First-principles data

We ran r²SCAN on an O atom (bonded to 3 In and 1 Zn; 2.68 Å from the defect) at interstitial H (charge -1; as H on metal; nearest metals In at 1.8 Å, Zn at 2.2 Å, Zn at 2.5 Å, Zn at 3.2 Å and In at 3.3 Å) in amorphous InGaZnO_x (In/Ga/Zn molar ratio 5/1/6) (remark: such values missed their lab check; a learned potential made the glass; usually not the lowest form at this charge) and found that its ¹⁷O quadrupole coupling constant (C_Q) is 2.23 MHz and its η (EFG) is 0.50.

When an O atom (bonded to 3 Ga; 3.42 Å from the defect) at interstitial H (charge -1; as a hydroxyl; nearest metals Ga at 2.6 Å, Ga at 2.6 Å, Ga at 2.7 Å, Ga at 2.8 Å and Ga at 2.8 Å) in amorphous In-Ga-O with In:Ga = 1:5 is calculated with HSE06 on r2SCAN geometries (remark: such values missed their lab check; a learned potential made the glass; metals trap two of the electrons, and in HSE06 such forms are almost never as stable as charge +1; includes a lasting rearrangement of the glass), the ¹⁷O quadrupole coupling constant (C_Q) is 4.70 MHz.